Simulation summary

Experiment gives SiC (phase not stated) a formation enthalpy of -15 kcal/mol (298 K). When wurtzite SiC (started as wurtzite) is calculated with revPBE+D3(BJ) (remark: doubtful: it includes the strain energy of another functional's geometry), the formation energy is -0.35 eV/atom. When MgZn₂SeTe₂ (Cm) is calculated with LDA (remark: doubtful: it includes the strain energy of another functional's geometry), the formation energy is -0.60 eV/atom. We ran PBE+U on Na6CoO4 (P42/nmc) and found that its formation energy is -1.43 eV/atom. When Mg₂CdSe₂S (Cmc2₁) is calculated with MS2 (remark: doubtful: it includes the strain energy of another functional's geometry), the formation energy is -1.14 eV/atom.